First-principles data

We ran r2SCAN on the (110) surface of Mg8Pt2Ni (space group C2/m) (4.3 Å film) and found that its mean distance to the nearest neighbour is 2.542 Å, its distance between the film's outermost nuclei is 3.059 Å and its shortest distance between two atoms is 2.522 Å.
When Ag₂CdS₃SiTe (010) (space group Cm) (11.8 Å film) is calculated with optB88-vdW, the ionization energy is 5.69 eV.